Task: estimate the vdW-DF result for V$_{2}$WS$_{6}$ in #148.
Answer: lowest ω$_{opt}$(Γ) (< 0 if imaginary) -57.01 1/cm